First-principles data

Formula & Symmetry & Theory & Remark & Result \\
\hline
PtGeS$_{4}$ & P2/m & r²SCAN+rVV10 & - & single-crystal elastic constant C44 10.7 GPa; single-crystal elastic constant C55 15.7 GPa; single-crystal elastic constant C66 75.2 GPa; single-crystal elastic constant C15 6.3 GPa; single-crystal elastic constant C25 -6.1 GPa; single-crystal elastic constant C35 0.7 GPa \\
Ba$_{2}$Co$_{2}$As$_{2}$N & P-1 & DFT (r2SCAN) & - & free-carrier plasma frequency 1.50 eV; root-mean-square Fermi velocity 2.33 ×10⁵ m/s; ρ$_{0λ}$ product 55.3 ×10⁻¹⁶ Ω m²; plasma frequency along the direction where it is lowest 1.12 eV; max. plasma freq. 1.86 eV; ρλ product along the best axis 40.2 ×10⁻¹⁶ Ω m² \\
YCoP & I41md & DFT (r2SCAN) & metallic, and in good metals electrons carry most of the heat & bulk/shear modulus ratio 2.05; longitudinal wave speed c$_{L}$ 5.95 km s⁻¹; transverse speed of sound 3.23 km s⁻¹; Debye-averaged speed of sound 3.61 km s⁻¹; T$_{Debye}$ 420 K; lower limit of lattice thermal conductivity 1.1 W/(m·K) \\
NaSr3RuO6 & R-3c & DFT (r2SCAN) & - & single-crystal elastic constant C11 187 GPa; single-crystal elastic constant C12 75.4 GPa; single-crystal elastic constant C13 56.4 GPa; single-crystal elastic constant C33 190 GPa; single-crystal elastic constant C44 60.8 GPa; single-crystal elastic constant C14 -1.0 GPa \\
Sr$_{3}$AsN & Imma & r²SCAN+rVV10 & - & E$_{hull}$ 9 meV atom⁻¹; cohesive energy (E$_{coh}$) 3.87 eV atom⁻¹; ρ 4.50 g/cm^3 \\
MgPt$_{2}$Al$_{9}$ & I4$_{1}$/amd & DFT (r2SCAN) & - & interband imaginary permittivity ε″ at 0.5 eV 123; interband imaginary permittivity ε″ at 0.75 eV 94; interband imaginary permittivity ε″ at 1 eV 58; interband imaginary permittivity ε″ at 1.25 eV 52; interband imaginary permittivity ε″ at 1.5 eV 44; interband imaginary permittivity ε″ at 2 eV 31 \\
Ag$_2$Se$_6$UY$_2$ & P$\bar{1}$ & r²SCAN+rVV10 shifted to the HSE06 gap & - & theoretical absorption onset energy minus bandgap 0.21 eV; optical absorption edge at 10 μm⁻¹ (direct transitions only) 3.45 eV; α$_{direct}$ at λ = 589 nm 0.00 per μm; ideal solar cell efficiency η (thickness L = 0.5 μm, direct absorption) 13.2 % \\
Rb$_{2}$PbNpO$_{6}$ & Fm-3m & DFT (r2SCAN) & - & conduction-band density-of-states effective mass 4.5 mₑ; effective DOS N$_{c}$ (T = 300 K) 2.4e+20 per cm³; E(next same-spin CB) − E(lowest CB) 0.13 eV; hole DOS mass m$_{dh}$ 36 mₑ; effective valence band density of states (300 K) 5.5e+21 per cm³; ΔE to next VB (same spin) 0.32 eV \\
NiAsO$_{3}$ & P1 & r²SCAN+U & - & avg. Bader vol. (Ni) 9.6 Å³; avg. Bader vol. (As) 11.5 Å³; avg. Bader vol. (O) 13.0 Å³ \\
TiTaMn$_{4}$ & F-43m & DFT (r2SCAN) & - & V/N 13.6 Å3/atom \\
Ti$_{4}$C$_{2}$BiAs & P-6m2 & DFT (r2SCAN) & - & average QTAIM charge of Ti 1.54 e; average QTAIM charge of C -2.09 e; average QTAIM charge of Bi -0.79 e; average QTAIM charge of As -1.21 e \\
InVO$_{4}$ & Cmcm & DFT (r2SCAN) & - & occupation n_2p per O atom 4.8; normalized first moment of the occupied O 2p projected density of states about the VBM -1.95 eV \\
K$_{4}$P$_{2}$Se$_{6}$·4H$_{2}$O & Cmce & DFT (r2SCAN) & - & bulk modulus 20 GPa \\
BaReF$_{8}$ & P4/nmm & DFT (r2SCAN) & - & Re spin moment magnitude (with SOC) 0.48 Bohr magnetons \\
C$_{10}$H$_{8}$N$_{4}$O$_{14}$SYb$_{2}$ & C2/c & r²SCAN+rVV10 & - & Yb spin moment magnitude (with SOC) 0.86 Bohr magnetons; spin contribution to the total magnetic moment with SOC 1.83 μB per formula unit \\
C6H4Cl2CuN2 & P21/c & r²SCAN+rVV10 & - & theoretical E$_{g}$ (direct) 1.22 eV \\
Mn$_{3}$Ru & Immm & r²SCAN with spin–orbit coupling & - & magnetocrystalline anisotropy energy per unit volume 0.70 MJ/m³; magnetocrystalline anisotropy energy 0.081 meV per magnetic atom \\
LuOs$_{2}$Al$_{10}$ & Cmcm & DFT (r2SCAN) & - & occupation n_3p per Al atom 2.1; normalized first moment of the occupied Al 3p projected density of states about E$_{F}$ -4.13 eV \\
Tl$_{2}$CoBr$_{4}$ & P2$_{1}$/m & r²SCAN+U+rVV10 & - & single-crystal elastic constant C46 -2.0 GPa \\
La$_{3}$Sc$_{2}$Ag$_{3}$ & Immm & DFT (r2SCAN) & - & free-carrier plasma frequency 2.85 eV; root-mean-square Fermi velocity 3.09 ×10⁵ m/s; ρ$_{0λ}$ product 20.1 ×10⁻¹⁶ Ω m²; plasma frequency along the direction where it is lowest 1.81 eV; max. plasma freq. 3.52 eV; ρλ product along the best axis 14.0 ×10⁻¹⁶ Ω m² \\
Br$_2$I$_4$Rb$_2$Ti & C2/m & r²SCAN+rVV10 shifted to the HSE06 gap & - & n(589 nm) at 34° from the a axis 2.90; refractive index at 27° from [001] at a wavelength of 589 nm 3.07; real part of the refractive index for E ∥ b at 589 nm 4.09 \\
K$_{2}$S$_{3}$ & Cmc2$_{1}$ & r²SCAN+rVV10 & - & avg. Bader vol. (K) 21.0 Å³; avg. Bader vol. (S) 29.9 Å³ \\
Ca$_{2}$MgPd$_{2}$ & C2/c & DFT (r2SCAN) & - & DOS(E$_{F}$) 0.43 per eV per atom \\
Sc$_{2}$Si & P-62m & DFT (r2SCAN) & - & bulk modulus 86 GPa \\